crystal; space group; case; method; remark; result
scission of SiCl2I* into SiCl2* and I* on Si-terminated MnP-type RhSi(011) (cell axes ordered b < a < c); -; -; harmonic transition-state theory on rev-vdW-DF2; this method missed its lab check on barriers; "log10(k1/s⁻¹), forward step, T = 200 °C 12.2; log10(k1/s⁻¹), forward step, T = 300 °C 12.3; log10(k1/s⁻¹), forward step, T = 400 °C 12.3; log₁₀(k_−1/s⁻¹), reverse step, per site with θ = 1 for each reacting adsorbate, T = 300 °C 7.1"
unmodified tungsten (110); -; ordered monolayer of the phosphonic acid C8H19O3P (R-PO(OH)2 → RPO3H* + ½ H2, R = octyl); rev-vdW-DF2; this kind of calculation missed its lab check; most stable coverage by energy per molecule (among 3.54, 4.04 and 4.72) 4.72 molecules/nm²
rhombohedral BaTiO3; R3m; C on Ti's site; HSE06 hybrid DFT; -; "C–O nearest-neighbour bond length for charge +4 1.29 Å; off-centre displacement of the C atom at charge +4 0.90 Å; C–O nearest-neighbour bond length for charge +3 1.28 Å; off-centre displacement of the C atom at charge +3 0.86 Å; C–O nearest-neighbour bond length for charge 0 1.28 Å; off-centre displacement of the C atom at charge 0 0.98 Å"
zircon-type HfSiO4; -; hydrogen–hydrogen complex (H_i–H_i), energetically preferred configuration in each charge state; r2SCAN meta-GGA; not checked against measurements; "Ω_rel at q = 0 3.4 Å3; dE_f/dε for biaxial strain in the (001) plane, tension positive, q = 0 -111 meV/%; ∂E_form/∂ε for [100] uniaxial loading with free lateral relaxation, tensile strain positive, charge 0 -53 meV/%"
Cl/Si(111); -; reaction SiH3(g) + Cl* → SiH3Cl(g) (abstraction by a radical) at a surface Si atom, calculated in a cell of 1.15 square nanometers; r2SCAN+rVV10; -; "transition-state shift in the cell's outward dipole with respect to the surface before the reaction step 0.20 e Å; transition-state Hirshfeld charge of the reacting chlorine atom -0.08 e; Δμz per cell (z outward, surface after the step minus surface before, any gaseous product removed) 0.03 e Å"
HfO2 in space group Pca2₁ (No. 29); -; epitaxially strained to the (101) plane of the polar phase at -3% biaxial strain, in its own lowest-energy orientation; DFT (PBEsol); not checked against measurements; "shortest lattice parameter of the pseudocubic cell 4.867 Å; intermediate pseudo-cubic cell parameter 5.035 Å; longest pseudocubic lattice constant 5.230 Å"
an O vacancy near the interface of amorphous HfO2 on amorphous InGaZn4O7; -; 1.0 Å into the amorphous HfO2 from interface 1, total charge +2, reaction: H in the O vacancy + H on a nearby anion → the vacancy + H2; r2SCAN + transition-state theory with a kT/h prefactor; "one path at one site in one model; not checked against measurements"; "log10 of the zero-point-energy-corrected forward reaction frequency in Hz (s⁻¹) at 125 °C 10.3; log10 of the zero-point-energy-corrected forward reaction frequency in Hz (s⁻¹) at 400 °C 11.6"
gas-phase silylation TiCpCl3 + SiH4 → Ti(SiH3)CpCl2 + HCl; -; -; r2SCAN-D4//ωB97X-D3(BJ); not checked against measurements; enthalpy change of the reaction at 298 K 148.8 kJ/mol
the aqueous cleavage of the Si-N bond of Si(OSiH3)(NH2)2-NHSiH3 (a cluster model of silicon oxynitride) by water (helped by H3PO4); -; 3 further explicit waters, etchant at 1 mol/L, associative path; ωB97M-V/SMD//B3LYP-D4; this method missed its lab check; "complexation free energy at 25 °C (reactant complex minus separated reactants) 4.4 kJ/mol; Gibbs energy change from the separated reactants to the first intermediate (adduct) at 25 °C -19.4 kJ/mol; free energy at 25 °C of the second activated complex (2 hydrogen transfers) relative to the sum of the individual reactant free energies -7.5 kJ/mol; free energy of intermediate 2 (an adduct) with respect to the isolated reactants at 25 °C -49.8 kJ/mol; Gibbs free energy of TS3 (Si-O bond formation) relative to the separated reactants at 25 °C -5.5 kJ/mol; Gibbs energy ΔG at 25 °C of the third intermediate (an adduct) referenced to infinitely separated reactants -36.8 kJ/mol"
zinc-blende SiGe; F-43m, No. 216; silicon vacancy defect, an ordered alloy, charge +1, spin 1/2, about C3v symmetry, nucleus: Si with 4 Ge at 2.40 to 2.41 Å, 9.82 Å from the atom with the most spin, mean of 3 alike; r2SCAN on HSE06 geometries; sensitive to the k-mesh; integrated spin magnetization in the atom's Voronoi volume 0.006 electrons
gas-phase dissociative ionization e⁻ + In(vinyl)2 → In(vinyl)⁺ + C2H3 + 2 e⁻; -; -; B2GP-PLYP-D3(BJ)//ωB97X-D3(BJ); not checked against measurements; 0 K thermochemical limit for the reaction 8.83 eV
β-phase Si3N4(0001) covered by 6.0 OH and 6.0 NH per nm²; -; "tricarbonyl(trimethylenemethane)ruthenium adsorbed on a full inhibitor layer of (dimethylamino)trimethylsilane (bound by SiMe3(NMe2) + H* → SiC3H9* + C2H7N; 2.0 per nm²), less one molecule per cell,, cell footprint 1.50 nm²"; transition-state theory on rev-vdW-DF2//r2SCAN+rVV10; "not checked against measurements; the slab has a lower form; with estimated vibrations"; log10 of the first-order rate constant for molecular desorption in s⁻¹ at 150 °C 12.1